A neutral S vacancy (V_S) (site 1 of 4) in Ga₃InS₄ (space group R3m) (32 atoms per supercell) was studied in HSE06+D3(BJ), where its calculated maximum gap around the Fermi energy equals 0.921 eV and its calculated HOMO-LUMO gap equals 0.921 eV.